compound  space group  system  functional  result
CuInLa  P31m, No. 157  Ga dopant on an In site, sublattice concentration 1/9  DFT-PBEsol  density of states within about 0.4 eV of the Fermi energy 0.646 states/eV per atom
SnGe5  P1  Bi substituting for Sn (site 2 of 2), 1 in 6  DFT-PBEsol  density of states within about 0.4 eV of the Fermi energy 0.145 states/eV per atom
Cu9NiPt2  Cmmm, No. 65  neutral Cu-site vacancy (site 3 of 4), 24 atoms per supercell  DFT-HSE06  density of states within about 0.4 eV of the Fermi energy 0.287 states/eV per atom
ScTe2  C2/m  -  DFT-PBEsol  density of states within about 0.4 eV of the Fermi energy 0.364 states/eV per atom
Ag5Sn  R32, No. 155  Mg dopant on an Ag site (next to 10 Ag and 2 Sn), sublattice concentration 1/20  N12  density of states within about 0.4 eV of the Fermi energy 0.271 states/eV per atom
As2Se3SiY6  C2/m, No. 12  neutral Se-on-As antisite, 36 atoms per supercell  DFT-r2SCAN  density of states within about 0.4 eV of the Fermi energy 0.291 states/eV per atom
Ag3SbTe4  C2/m  Po substituting for Te (next to 4 Ag and 2 Sb), 1 in 12  r2SCAN+D3(BJ)  density of states within about 0.4 eV of the Fermi energy 0.414 states/eV per atom
AlCu2InPt2Ti2  P-4m2, No. 115  W dopant on a Ti site (14-fold site), sublattice concentration 1/8  DFT-PBEsol  density of states within about 0.4 eV of the Fermi energy 0.408 states/eV per atom
Ag2GaS3  Cc, No. 9  P dopant on a S site (site 3 of 3), sublattice concentration 1/24  TM  density of states within about 0.4 eV of the Fermi energy 0.540 states/eV per atom
In2MgSr2  P4/mbm, No. 127  -  r2SCAN+D3(BJ)+SOC  density of states within about 0.4 eV of the Fermi energy 0.744 states/eV per atom
Au2CaIn  P63/mmc, No. 194  Zn dopant on an In site, sublattice concentration 1/8  DFT-HSE06  density of states within about 0.4 eV of the Fermi energy 0.327 states/eV per atom
F6HgLiRb  P312, No. 149  neutral interstitial F, 27 atoms per supercell  DFT-HSE06  density of states within about 0.4 eV of the Fermi energy 0.292 states/eV per atom
hcp Ru  P63/mmc, No. 194  -  DFT-HSE06  density of states within about 0.4 eV of the Fermi energy 0.629 states/eV per atom
TiRu3Al2  P4/mmm  neutral Ti-on-Al antisite, 24-atom cell  optB88-vdW  density of states within about 0.4 eV of the Fermi energy 0.569 states/eV per atom
Ca2Co4Ge3P  P4mm, No. 99  neutral Co-site vacancy (next to 4 Ge), 40 atoms per supercell  DFT-PBEsol  density of states within about 0.4 eV of the Fermi energy 0.633 states/eV per atom; spin polarization around the Fermi energy 5.14 %; total spin magnetic moment of the cell 1.344 Bohr magnetons; maximum site-projected spin moment 0.200 Bohr magnetons
La2RhBi4  P-4m2  neutral La interstitial, 28-atom cell  r2SCAN+D3(BJ)  density of states within about 0.4 eV of the Fermi energy 0.539 states/eV per atom